DFT results

Compound & Theory & Hirshfeld charge on the Y in the first product [e] & Si-Cl distance (new bond in the second product) [Å] & Si-Cl Mayer bond order (new bond in the second product) & Hirshfeld charge on the Si in the second product [e] \\
\hline
the gas-phase abstraction YCl3 + SiCl3 → YCl2 + SiCl4 & ωB97X-D3(BJ) & 0.60 & 2.02 & 1.25 & 0.34 \\